Computed values

[HSE12] HfTiAu2 in P4mm, #99, -2.25% biaxial strain in (001), no Poisson relaxation: calculated band gap = 0.0 eV
[HSE06+D3(BJ)] Sn2TiS3Se3 in P3m1, #156: calculated band gap = 1.1 eV
[TASK] Ba2SiO4 in Fddd, #70: calculated band gap = 6.2 eV
[DD-RSH-CAM] InAl2P3 in Imm2, #44, under 3 GPa: calculated band gap = 2.2 eV
[LDA] Mg3CdS4 in P-43m, #215, -2.25% uniaxial strain parallel to [001]: calculated band gap = 2.4 eV
[HISS] Ca4Co in Pm-3m, #221: calculated band gap = 0.0 eV
[r2SCAN] MoZr3Nb2N6 in P-6m2, #187, with the lattice vectors of HfZr3Nb2N6: calculated band gap = 0.0 eV
[r²SCAN+SOC] WZrTa2Ge2 in I4mm, #107: calculated band gap = 0.0 eV
[PBEsol+D3] Ba2NH in R3m, #160: calculated band gap = 1.4 eV
[HSE06] GeSi3 in C2/m, #12, with the lattice vectors of SnSi3: calculated band gap = 1.2 eV
[PBEsol+DMFT] AlZr2Ti in P4/mmm, #123: calculated band gap = 0.0 eV
[HSEsol] ZnMoN2 in P63/mmc, #194: calculated band gap = 0.9 eV
[HSE06] KHI2 in I4/mcm: calculated band gap = 4.7 eV
[HSE06] SrIr2In2 in I4/mmm, #139: calculated band gap = 0.0 eV
[HSE06] ScRhNiHg in F-43m, #216: calculated band gap = 0.0 eV
[HSE06] HfMoGe2 in Imm2: calculated band gap = 0.0 eV
[r²SCAN+D3(BJ)] Ga8TeSe7 in P3m1, +0.75% uniaxial strain along [11-20]: calculated band gap = 1.0 eV
[BLYP] NbNiCuIn in F-43m, #216: calculated band gap = 0.0 eV
[HSE06] Al4GaAs5 in Imm2, #44: calculated band gap = 2.1 eV
[HSE12] PbSi3CGe3 in R3m, #160: calculated band gap = 0.0 eV
[HSE06] CsHO in Cmc21, #36: calculated band gap = 5.4 eV
[HSE06] Cs3K3TeS2Se3 in R3, #146: calculated band gap = 1.9 eV
[HSE06] Sr2Pd2Ag in Immm, #71, strained +2.25% in shear between [010] and [100]: calculated band gap = 0.0 eV
[PBEsol] In3Al2N2P3 in R3m, #160, +2.4% axial strain along [1-100] at fixed cross-section: calculated band gap = 0.0 eV